Simulation summary

CCSD(T)//ωB97X-D3(BJ) run on gas-phase dissociative ionization e⁻ + Sb(SiMe3) → Sb + SiMe3⁺ + 2 e⁻ (remark: not checked against measurements) finished: thermochemical threshold energy at 0 K = 8.46 eV